DFT results

[HSE06 on r2SCAN geometries] amorphous InGaZnO4 (cooled at 3 K/ps), nearest metal to an H on metal at interstitial H (charge -1) (remark: such values missed their lab check, which had only other elements; a learned potential made the glass; most sites include a lasting rearrangement of the glass; most sites probably have a lower form): average absolute ¹¹⁵In quadrupole coupling constant C_Q over 7 sites occupied by In = 293 MHz, min abs(C_Q) for ¹¹⁵In over 7 sites where that atom is In = 107 MHz, maximum magnitude of the ¹¹⁵In quadrupolar coupling constant C_Q over 7 In sites = 491 MHz, ¹¹⁵In C_Q magnitude std. dev. (1σ, 7 In sites) = 137 MHz